Computed values

formula; system; theory; remark; result
the reaction Ir(acac)(CO)2* → Ir(CO)2* + acac* on Ir(111) precovered with 6.2 CH3 per nm²; 1.61 nm² cell, acac: acetylacetonate; RPBE//rev-vdW-DF2; "DFT didn't follow the whole path; the reactant is unbound in this method, so this means little"; activation energy from the adsorbed reactant 2.97 eV
reaction Cu(P(CH3)3)(acac)* → Cu(acac)* + P(CH3)3* on Al-terminated θ-CuAl2(001) precovered with 1.6 acac per nm²; 1.83 nm² cell, acac: acetylacetonate; optB88-vdW//rev-vdW-DF2; "the same calculation in rev-vdW-DF2 missed its lab check on clean surfaces' barriers; the surface itself rearranges; an adsorbed state may be short-lived; it may split as it lands; the saddle has no imaginary mode on a rigid slab"; activation energy from the adsorbed reactant 0.67 eV
reaction Mo(PhEt)2* → Mo(cyclo[C(CHCH3)CHCHCHCHCH])(PhEt)* + H* on Mo(110) precovered with 0.6 PhEt per nm²; 1.75 nm² cell, PhEt: ethylbenzene; optB88-vdW//rev-vdW-DF2; the same calculation in rev-vdW-DF2 missed its lab check on clean surfaces' barriers; activation energy from the adsorbed reactant 0.43 eV
the reaction Ni(CH2CHCH2)(Cp)* → Ni(CH2CHCH2)* + (Cp)* on Al/Ni-terminated NiAl(110) precovered with 12.8 Al per nm²; 0.94 nm² cell; rev-vdW-DF2; "this method missed its lab check on clean surfaces' barriers; the surface itself rearranges; the barrier may be far too high, as the path may not begin at the reactant's lowest pose; the saddle has no imaginary mode on a rigid slab; DFT didn't follow the whole path"; "activation energy from the adsorbed reactant 1.07 eV; reverse reaction barrier with respect to separately adsorbed products 2.15 eV"
bond scission in Ti(CH₃)Cl₃* yielding Ti(CH₃)Cl₂* + Cl* on TiSi₂(111) (Strukturbericht C54, Si-terminated, 8.8 preadsorbed Si* per nm²); lateral cell area: 1.36 nm²; rev-vdW-DF2; this method missed its lab check on clean surfaces' barriers; "activation energy from the adsorbed reactant 0.40 eV; saddle-point energy with respect to the gaseous reactant -0.08 eV; ΔE_TS relative to the clean surface (gas-phase reference for both) 0.24 eV"
acac transfer from adsorbed Al(acac)(CH₃) to the Al/Ru-terminated RuAl(110) surface to leave adsorbed Al(CH₃); acac: acetylacetonate; rev-vdW-DF2; "this method missed its lab check; DFT didn't follow the whole path"; activation energy from the adsorbed reactant 0.70 eV
reaction Mo((CH3)3CN)(N(CH3)2)* → Mo((CH3)3CN)* + N(CH3)2* on Mo/Si-terminated tetragonal MoSi2(110); -; RPBE//rev-vdW-DF2; -; activation energy from the adsorbed reactant 1.55 eV
I loss from adsorbed SiH₂I₂ to give SiH₂I* and I* on Ni/Si-terminated NiSi(111) with 7.8 atoms/nm² of predeposited Ni; lateral cell area: 1.16 nm²; r²SCAN+rVV10//rev-vdW-DF2; "the same calculation in rev-vdW-DF2 missed its lab check on clean surfaces' barriers; the surface itself rearranges; an adsorbate has partly split; an adsorbed state may be short-lived; it may split as it lands; the path may rise further; only an estimate, as no saddle converged; further bonds break past the saddle"; activation energy from the adsorbed reactant 0.05 eV
H loss from CH₂OH* to give HCHO* and H* on the Si-terminated (210) facet of HfSi (axis convention b < c < a); -; r²SCAN+rVV10//rev-vdW-DF2; the same calculation in rev-vdW-DF2 missed its lab check; activation energy from the adsorbed reactant 0.66 eV
dissociation of adsorbed RhCl₃ into adsorbed RhCl₂ and Cl on Al/Rh-terminated RhAl(110) at a preadsorbed Rh coverage of 15.8 nm⁻²; lateral cell area: 1.01 nm²; r²SCAN+rVV10//rev-vdW-DF2; "the same calculation in rev-vdW-DF2 missed its lab check on clean surfaces' barriers; the surface itself rearranges; it may split as it lands"; activation energy from the adsorbed reactant 0.25 eV
Pt(CH₃)(CO)₂* → Pt(CO)₂* + CH₃* on Pt(111); -; rev-vdW-DF2; "this method missed its lab check; a ligand is bound by another atom than usual; the barrier may be too low, as DFT didn't follow the whole path; an earlier saddle may be higher"; activation energy from the adsorbed reactant 0.49 eV
the reaction CHCF2* → CCF2* + H* on Rh(100); -; r²SCAN+rVV10//rev-vdW-DF2; the same calculation in rev-vdW-DF2 missed its lab check; activation energy from the adsorbed reactant 0.34 eV
SiFI₃(ads) → SiFI₂(ads) + I(ads) on CoSi₂(110) with mixed Co/Si termination; -; r²SCAN+rVV10//rev-vdW-DF2; the same calculation in rev-vdW-DF2 missed its lab check; "activation energy from the adsorbed reactant 0.32 eV; saddle-point energy with respect to the gaseous reactant -0.83 eV"
CHNH* → HCN* + H* on the Al-terminated D0₂₃ ZrAl₃(110) surface; -; r²SCAN+rVV10//rev-vdW-DF2; the same calculation in rev-vdW-DF2 missed its lab check; activation energy from the adsorbed reactant 1.34 eV
elementary step Si₃H₈* ⟶ SiH₃SiH₂* + SiH₃* on TaSi₂(10-12) (Si termination) precovered with 3.9 N(CH₃)₂/nm²; lateral cell area: 1.53 nm²; r²SCAN+rVV10//rev-vdW-DF2; "the same calculation in rev-vdW-DF2 missed its lab check on clean surfaces' barriers; an adsorbed state may be short-lived; it may split as it lands; the surface itself rearranges; the layer rearranges into a higher form than its reference, and a lower one may exist; only an estimate, as no saddle converged"; activation energy from the adsorbed reactant 0.90 eV
SiH₂I₂* → SiH₂I* + I* on Co/Si-terminated CoSi(100) with 3.2 Me-amd per nm²; 1.56 nm² cell, Me-amd: N,N'-dimethylacetamidinate; r²SCAN+rVV10//rev-vdW-DF2; "the same calculation in rev-vdW-DF2 missed its lab check on clean surfaces' barriers; it may split as it lands; the layer has a lower arrangement that the search missed; the saddle has no imaginary mode on a rigid slab; the saddle is mainly another motion than the bond's breaking; the slab's lower magnetic state isn't used"; activation energy from the adsorbed reactant 0.36 eV
the reaction CH3C* → CH2C* + H* on Al/Cu-terminated η2-CuAl(001) (axes b < c < a); -; optB88-vdW//rev-vdW-DF2; the same calculation in rev-vdW-DF2 missed its lab check; activation energy from the adsorbed reactant 1.27 eV
HfH(NH₂)Cl₂* → HfHCl₂* + NH₂* on Hf/N-terminated HfN(100); -; optB88-vdW//rev-vdW-DF2; the same calculation in rev-vdW-DF2 missed its lab check; activation energy from the adsorbed reactant 1.53 eV
CH₃N(CH₃)CH₂CH₂NCH* dissociation to CH₃N(CH₃)CH₂CH₂N* + CH* on Ni₂Al₃(10-11)-Al; -; r²SCAN+rVV10//rev-vdW-DF2; the same calculation in rev-vdW-DF2 missed its lab check; activation energy from the adsorbed reactant 1.37 eV
the reaction HCHO* → HCO* + H* on Ru(0001) precovered with 5.9 Cl per nm²; 1.02 nm² cell; optB88-vdW//rev-vdW-DF2; the same calculation in rev-vdW-DF2 missed its lab check on clean surfaces' barriers; "activation energy from the adsorbed reactant 0.24 eV; reverse reaction barrier with respect to separately adsorbed products 0.68 eV; ΔE_TS relative to the clean surface (gas-phase reference for both) 0.48 eV"
AlCl₂* dissociation to AlCl* and Cl* on the Al/Co-terminated CoAl(110) surface at a preadsorbed P coverage of 5.5 nm⁻²; lateral cell area: 0.91 nm²; optB88-vdW//rev-vdW-DF2; "the same calculation in rev-vdW-DF2 missed its lab check on clean surfaces' barriers; the program warned about an electronic state; the saddle has no imaginary mode on a rigid slab; the surface itself rearranges"; activation energy from the adsorbed reactant 1.05 eV